Calculations on vacant O site in amorphous InGaZnO₄ (N = 168 atoms, sample 4) with HSE06 + transition-state theory with r²SCAN prefactors (remark: a learned potential made the glass; not checked against measurements) yield a common logarithm of the defect's diffusion coefficient in cm² s⁻¹, charge state +2, 100 °C of -21.4, a common logarithm of the defect's diffusion coefficient in cm² s⁻¹, charge state +2, 200 °C of -17.1, a common logarithm of the defect's diffusion coefficient in cm² s⁻¹, charge state +2, 300 °C of -14.3 and a common logarithm of the defect's diffusion coefficient in cm² s⁻¹, charge state +2, 400 °C of -12.3.